Simulation summary

amorphous In-Ga-Zn oxide (In:Ga:Zn = 2:2:1), O atom (bonded to 1 In, 1 Ga and 1 Zn at 1.81 to 2.20 Å), defect-free, quenched sample 3
functional: HSE06 on r2SCAN geometries
remark: such values missed their lab check; a learned potential made the glass
NQCC C_Q for ¹⁷O: 5.68 MHz

amorphous InGaZnO4 cooled from the melt at 3 K/ps, O atom (bonded to 2 In and 2 Zn; 3.36 Å from the defect) at an O vacancy holding two H (charge +2; as one H on metal and a hydroxyl; the missing O was bonded to 2 In, 1 Ga and 1 Zn; nearest metals Ga at 1.9 Å, Zn at 2.1 Å, In at 2.3 Å, In at 2.5 Å and Zn at 3.3 Å)
functional: LAK on r2SCAN geometries
remark: such values missed their lab check; a learned potential made the glass; the sign means little, as η is near 1
NQCC C_Q for ¹⁷O: -1.42 MHz

the gas-phase dissociative ionization e⁻ + BH → B + H⁺ + 2 e⁻
functional: ωB97M-V//ωB97X-D3(BJ)
remark: not checked against measurements
thermodynamic threshold energy at 0 K: 16.99 eV

fully strained (unrelaxed in-plane) epitaxial Ni layer on Cu(110)
functional: rev-vdW-DF2
remark: the same calculation in r2SCAN+rVV10 missed its lab check on wetting; the program warned about an electronic state
binding energy per atom of the first monolayer relative to free atoms (positive = bound): 4.38 eV

beta-silicon nitride, point defect Re_Si, spin-polarized, total moment 1 μB at charge state -4 and 2 μB at charge state -5, not the lowest-energy structure but a metastable one at charge state -5
functional: HISS
remark: one charge is never the lowest (negative U); an unsure charge correction; such barriers missed their lab check, and real ones can be far lower
classical electron capture barrier at charge -4 from the configuration coordinate diagram: 0.12 eV
activation barrier for capture of an electron at charge -4, Marcus model: 0.12 eV

HMe-amd adsorbed on Co/Si-terminated CoSi(100), HMe-amd: N,N'-dimethylacetamidine
functional: rev-vdW-DF2
remark: this method missed its lab check
adsorption energy ΔE_ads (exothermic negative): -1.91 eV
E_f [CH4(g)/NH3(g)/H2(g) reference]: 2.64 eV

an antiparallel bilayer of SnS2 on H-MoTe2 in AbA CbA stacking, sites lettered from the bottom, anions in capitals, strained to a common lattice
functional: HSE06-D3(BJ) on r2SCAN+rVV10 geometries
remark: not checked against measurements
electrostatic potential of the top vacuum region relative to the bottom one: -44.0 mV

Cu2O(100) with 5.6 bridging OH per 100 Å² (model for the native oxide on copper), reaction Mo(cht)(CO)3 → Mo(cht)(CO)2* + CO (Mo(cht)(CO)3 = tricarbonyl(cycloheptatriene)molybdenum), 1.43 nm² supercell
functional: HSE06-D3(BJ)//r2SCAN+rVV10
remark: r2SCAN+rVV10 missed its lab check on barriers
E_a from the adsorbed state: 1.59 eV
apparent activation energy relative to the separated reactants: 0.52 eV

vapor-phase BH3 addition to MoOCl3 producing MoH(BH2O)Cl3
functional: ωB97X-D3(BJ)
transition-state entropy at 298 K and 1 bar (relative to the separated reactants, doublet path, step 2 of 2): -154.6 J/(mol K)
zero-point contribution to the transition-state enthalpy (relative to the separated reactants, doublet path, step 2 of 2): 8.5 kJ/mol

hydrogen-terminated silicon (110) surface with one H atom on each topmost Si, reaction Si-H* + SiHCl3 → Si-SiCl3* + H2, supercell area 1.25 nm², p_gas = 10 Pa
functional: transition-state theory on rev-vdW-DF2//r2SCAN+rVV10
remark: this method missed its lab check on sticking probabilities; with estimated vibrations
log10 of the net rate per site in s⁻¹ at 150 °C, ignoring competing reactions: -26.5
log10 of the net rate per site in s⁻¹ at 250 °C, ignoring competing reactions: -21.4
log10 of the net rate per site in s⁻¹ at 350 °C, ignoring competing reactions: -17.9
log10 of the net rate per site in s⁻¹ at 450 °C, ignoring competing reactions: -15.4

amorphous SiO2 with 4.1 OH per 100 Å² of surface, reaction C6H15OSi* + H* → C6H16OSi at a full inhibitor layer of butyl(dimethylamino)dimethylsilane (bound by SiMe2(nBu)(NMe2) + H* → SiC6H15* + C2H7N; 2.1 per nm²), 1.45 nm² supercell
functional: transition-state theory on rev-vdW-DF2//r2SCAN+rVV10
remark: r2SCAN+rVV10 missed its lab check on layers' densities and losses; one patch of a glass that a learned potential made; the slab has a lower form; with estimated vibrations
E_a,des of the gaseous product at 250 °C (Arrhenius): 0.78 eV
250 °C desorption rate constant of the gaseous product, as log10(k/s⁻¹): 10.4

reaction Fe(C4H6)(CO)2(g) + e⁻ → Fe(C4H6)(CO)(g) + CO⁺(g) + 2e⁻, ligand: butadiene
functional: B2GP-PLYP-D3(BJ)//ωB97X-D3(BJ)
remark: not checked against measurements; a ground state's spin is unsure; spin-contaminated
thermodynamic threshold energy at 0 K: 15.15 eV

bulk InF3 (R-3c), etch reaction InF3(s) + 3 HCl(g) → InCl3(g) + 3 HF(g)
functional: rev-vdW-DF2//r2SCAN+rVV10
remark: only r2SCAN+rVV10 has a lab check's verdict
overall reaction energy per removed atom: 1.17 eV

Si2H6 adsorbed on Cu(111)
functional: rev-vdW-DF2
remark: this method missed its lab check on binding energies; an adsorbate has partly split
harmonic free energy of adsorption at 10 Pa and 200 °C: 0.23 eV
harmonic free energy of adsorption at 10 Pa and 300 °C: 0.49 eV
harmonic free energy of adsorption at 10 Pa and 400 °C: 0.74 eV

SiH3N(C(CH3)(NCH3))(CH3) adsorbed on Ni/Si-terminated NiSi(010) (axes b < a < c)
functional: rev-vdW-DF2
ΔE_ZPE upon adsorption: 0.02 eV
net Bader charge of the adsorbate: -0.28 e
work function shift on adsorption at 1 adsorbate per 1.16 nm²: -1.64 eV
highest adsorbate normal-mode frequency (harmonic approximation): 3070 cm-1

bare W(110) surface, surface W atom (bonded to 10 W, and to Cl and Al of the adsorbate; 0.1 Å above the adsorbate-free surface's top heavy atom) beside reacted AlMe2Cl (split into C2H6Al (on W) and Cl (on W)), adsorbed at a surface density of 0.88 × 10¹⁴ per cm²
functional: r2SCAN+rVV10
remark: other products may be lower
shortest W-W bond distance: 2.69 Å
maximum bond distance r_max(W–W): 3.20 Å
W(surface)-Cl(adsorbate) bond distance: 2.50 Å
W(surface)-Al(adsorbate) bond distance: 2.93 Å